According to DD-PBE0 on HSE06 geometries, Ga on Si's site next to interstitial Cu in α-quartz SiO2 (P3221) (charge -1, spin 1/2, about C1 symmetry) (remark: this charge is never the stable one) has a total copper spin population of 0.35 electrons, a total gallium spin population of 0.00 electrons, a total oxygen spin population of 0.41 electrons and a total silicon spin population of 0.24 electrons. At the PBEsol on HSE06 geometries level, a substitutional Lu impurity at the Hf site adjacent to Cu in an interstitial position in monoclinic hafnium oxide (P21/c) (defect charge -1, electron spin 1/2, point symmetry ~C1) (remark: this charge is never the stable one) shows a total copper spin population of 0.26 electrons, a total hafnium spin population of 0.36 electrons, a total lutetium spin population of 0.00 electrons and a total oxygen spin population of 0.38 electrons.